DFT results

monoclinic Cs2PbCd2Se4 (space group No. 12) | r²SCAN+rVV10 | electron effective mass m*: 0.48 m_e
tetragonal LaCu2ZnGa (space group No. 119) | r²SCAN | real part of the dielectric constant at a wavelength of 633 nm: -10 | ε_2 at 633 nm: 16